First-principles data

amorphous In-Ga-Zn oxide (In:Ga:Zn = 1:2:1), O atom (bonded to 2 Ga and 1 Zn; 3.46 Å from the defect) at interstitial H (charge +1; as a hydroxyl; nearest metals Ga at 2.4 Å, Ga at 2.5 Å, In at 2.6 Å, Ga at 2.7 Å and In at 3.0 Å) | r2SCAN meta-GGA (remark: not checked against measurements; a learned potential made the glass; without the cell's charged background, about 0.2 eV higher per unit of positive charge; with the core hole its sign may differ) | O 1s XPS binding energy shift (initial-state approximation) referenced to the mean of all O sites in the defect-free film: -0.04 eV | change in the atom's initial-state O 1s binding energy on introducing the defect: 0.12 eV
amorphous mixed oxide of indium, gallium and zinc in the atomic proportions 1:4:1, O atom (bonded to 3 Ga; 2.88 Å from the defect) at an O vacancy (charge +2; the missing O was bonded to 1 In and 2 Ga; nearest metals Ga at 2.6 Å, In at 2.6 Å, Ga at 2.8 Å, Ga at 3.0 Å and Ga at 3.2 Å) | r2SCAN meta-GGA (remark: not checked against measurements; a learned potential made the glass; without the cell's charged background, about 0.2 eV higher per unit of positive charge; with the core hole its sign may differ) | O 1s XPS binding energy shift (initial-state approximation) referenced to the mean of all O sites in the defect-free film: 0.16 eV | change in the atom's initial-state O 1s binding energy on introducing the defect: 0.52 eV
amorphous InZnO_x (In/Zn = 5/1), O atom (bonded to 3 In; to 4 In without the defect; 2.92 Å from the defect) at an O vacancy (charge +2; the missing O was bonded to 3 In; nearest metals In at 2.3 Å, In at 2.5 Å, In at 3.2 Å, In at 3.6 Å and In at 3.7 Å) | r2SCAN meta-GGA (remark: not checked against measurements; a learned potential made the glass; includes a lasting rearrangement of the glass; without the cell's charged background, about 0.2 eV higher per unit of positive charge; with the core hole its sign may differ) | O 1s XPS binding energy shift (initial-state approximation) referenced to the mean of all O sites in the defect-free film: -0.15 eV | change in the atom's initial-state O 1s binding energy on introducing the defect: -0.29 eV
amorphous mixed oxide of indium, gallium and zinc in the atomic proportions 2:3:1, O atom (bonded to 3 In; 3.29 Å from the defect) at an O vacancy holding two H (charge 0; as two H on metals; the missing O was bonded to 2 In and 1 Ga; nearest metals Ga at 1.8 Å, In at 2.1 Å, In at 2.5 Å, Ga at 3.0 Å and Zn at 3.0 Å) | r2SCAN meta-GGA (remark: not checked against measurements; a learned potential made the glass; with the core hole its sign may differ) | O 1s XPS binding energy shift (initial-state approximation) referenced to the mean of all O sites in the defect-free film: -0.46 eV | change in the atom's initial-state O 1s binding energy on introducing the defect: -0.06 eV
amorphous GaZnO_x (Ga/Zn = 5/1), O atom (bonded to 2 Ga; 3.81 Å from the defect) at an O vacancy (charge +2; the missing O was bonded to 3 Ga; nearest metals Ga at 1.6 Å, Ga at 2.2 Å, Ga at 2.6 Å, Ga at 3.3 Å and Ga at 3.4 Å) | r2SCAN meta-GGA (remark: not checked against measurements; a learned potential made the glass; includes a lasting rearrangement of the glass; without the cell's charged background, about 0.2 eV higher per unit of positive charge; with the core hole its sign may differ) | O 1s XPS binding energy shift (initial-state approximation) referenced to the mean of all O sites in the defect-free film: -1.11 eV | change in the atom's initial-state O 1s binding energy on introducing the defect: 0.39 eV
amorphous mixed oxide of indium, gallium and zinc in the atomic proportions 2:1:3, O atom (bonded to 2 Ga and 2 Zn; 2.29 Å from the defect) at an O vacancy (charge +2; the missing O was bonded to 2 Ga and 2 Zn; nearest metals Ga at 2.1 Å, Zn at 2.2 Å, Zn at 2.4 Å, Ga at 2.4 Å and Zn at 3.2 Å) | r2SCAN meta-GGA (remark: not checked against measurements; a learned potential made the glass; without the cell's charged background, about 0.2 eV higher per unit of positive charge; with the core hole its sign may differ) | O 1s XPS binding energy shift (initial-state approximation) referenced to the mean of all O sites in the defect-free film: 0.60 eV | change in the atom's initial-state O 1s binding energy on introducing the defect: 0.55 eV
amorphous InGaO_x (In/Ga = 2/1), O atom (bonded to 2 In and 2 Ga; to 1 In and 2 Ga without the defect; 2.94 Å from the defect) at an O vacancy holding one H (charge +1; as H on metal; the missing O was bonded to 2 In and 2 Ga; nearest metals Ga at 1.8 Å, Ga at 2.6 Å, In at 2.7 Å, Ga at 3.5 Å and Ga at 3.5 Å) | r2SCAN meta-GGA (remark: not checked against measurements; a learned potential made the glass; includes a lasting rearrangement of the glass; without the cell's charged background, about 0.2 eV higher per unit of positive charge; with the core hole its sign may differ) | O 1s XPS binding energy shift (initial-state approximation) referenced to the mean of all O sites in the defect-free film: 0.38 eV | change in the atom's initial-state O 1s binding energy on introducing the defect: 0.04 eV
amorphous In-Zn oxide (In:Zn = 1:2), O atom (bonded to 3 In and 1 Zn; 2.95 Å from the defect) at interstitial H (charge -1; as a hydroxyl; nearest metals In at 2.5 Å, In at 2.6 Å, In at 2.8 Å, In at 2.9 Å and In at 3.3 Å) | r2SCAN meta-GGA (remark: not checked against measurements; a learned potential made the glass; metals trap two of the electrons, and in HSE06 such forms are almost never as stable as charge +1; includes a lasting rearrangement of the glass; without the cell's charged background, about 0.2 eV higher per unit of positive charge; with the core hole its sign may differ) | O 1s XPS binding energy shift (initial-state approximation) referenced to the mean of all O sites in the defect-free film: 0.04 eV | change in the atom's initial-state O 1s binding energy on introducing the defect: 0.04 eV
amorphous InGaO_x (In/Ga = 1/5), O atom (bonded to 3 Ga; 2.90 Å from the defect) at an O vacancy (charge 0; the missing O was bonded to 4 Ga; nearest metals Ga at 1.9 Å, Ga at 1.9 Å, Ga at 2.4 Å, Ga at 2.8 Å and Ga at 3.1 Å) | r2SCAN meta-GGA (remark: not checked against measurements; a learned potential made the glass; includes a lasting rearrangement of the glass; with the core hole its sign may differ) | O 1s XPS binding energy shift (initial-state approximation) referenced to the mean of all O sites in the defect-free film: 0.28 eV | change in the atom's initial-state O 1s binding energy on introducing the defect: -0.24 eV
amorphous mixed oxide of indium, gallium and zinc in the atomic proportions 1:3:2, O atom (bonded to 2 Ga and 1 Zn; 2.87 Å from the defect) at an O vacancy holding one H (charge +1; as H on metal; the missing O was bonded to 2 Ga and 1 Zn; nearest metals Ga at 1.8 Å, Ga at 1.9 Å, Zn at 2.2 Å, Ga at 2.9 Å and Zn at 3.4 Å) | r2SCAN meta-GGA (remark: not checked against measurements; a learned potential made the glass; without the cell's charged background, about 0.2 eV higher per unit of positive charge; with the core hole its sign may differ) | O 1s XPS binding energy shift (initial-state approximation) referenced to the mean of all O sites in the defect-free film: 0.10 eV | change in the atom's initial-state O 1s binding energy on introducing the defect: 0.15 eV
amorphous GaZnO_x (Ga/Zn = 2/1), O atom (bonded to 2 Ga and 2 Zn; 3.02 Å from the defect) at an O vacancy (charge +2; the missing O was bonded to 2 Ga and 1 Zn; nearest metals Ga at 2.0 Å, Ga at 2.3 Å, Zn at 2.5 Å, Ga at 3.1 Å and Ga at 3.4 Å) | r2SCAN meta-GGA (remark: not checked against measurements; a learned potential made the glass; includes a lasting rearrangement of the glass; without the cell's charged background, about 0.2 eV higher per unit of positive charge; with the core hole its sign may differ) | O 1s XPS binding energy shift (initial-state approximation) referenced to the mean of all O sites in the defect-free film: 0.29 eV | change in the atom's initial-state O 1s binding energy on introducing the defect: 0.37 eV
amorphous mixed oxide of indium, gallium and zinc in the atomic proportions 3:2:1, O atom (bonded to 2 In and 1 Ga; 3.37 Å from the defect) at an O vacancy with one H 2.0 Å away (charge -1; as H on metal; the missing O was bonded to 3 In and 1 Ga; the metals nearest to the vacant site are Ga at 1.8 Å, In at 1.8 Å, In at 2.2 Å, In at 2.4 Å and Ga at 3.8 Å) | r2SCAN meta-GGA (remark: not checked against measurements; a learned potential made the glass; it may ionize in a larger cell; metals trap two of the electrons, and in HSE06 such forms are almost never as stable as charge +1; without the cell's charged background, about 0.2 eV higher per unit of positive charge; with the core hole its sign may differ) | O 1s XPS binding energy shift (initial-state approximation) referenced to the mean of all O sites in the defect-free film: 0.34 eV | change in the atom's initial-state O 1s binding energy on introducing the defect: -0.12 eV